DFT results

CoAg2Al2 [No. 107], Cd substitutional on Al (12-fold site), sublattice concentration 1/10 by HSE06 hybrid DFT (remark: doubtful) → substitution energy E_sub -0.02 eV
rock-salt PbSe [Fm-3m], Gd substituting for Pb, 1 in 16 by r2SCAN meta-GGA (remark: doubtful) → substitution energy E_sub -2.80 eV
HfWSi [No. 62], Re substitutional on W, sublattice concentration 1/8 by GAM (remark: doubtful: it includes the strain energy of another functional's geometry) → substitution energy E_sub -0.02 eV
Cr3Ni5 [Cmmm], Co substituting for Ni (site 1 of 3), 1 in 20 by r2SCAN meta-GGA (remark: doubtful: the cell isn't fully relaxed) → substitution energy E_sub 0.39 eV
Te2Se [No. 160], Bi substitutional on Se, sublattice concentration 1/16 by vdW-DF2 (remark: doubtful: it includes the strain energy of another functional's geometry) → substitution energy E_sub 0.56 eV
Tl2GeSe3 [No. 2], B substitutional on Ge, sublattice concentration 1/6 by DFT (PBEsol) → substitution energy E_sub 0.95 eV
lead hafnium oxide (PbHfO3) [No. 161], Al substitutional on Pb, sublattice concentration 1/6 by r2SCAN meta-GGA → substitution energy E_sub -0.41 eV
ordered Sn0.5Ge0.5 [No. 115], Mn substitutional on Sn (site 1 of 2), sublattice concentration 1/16 by MACE-MPA-0 (machine-learned potential) → substitution energy E_sub 1.11 eV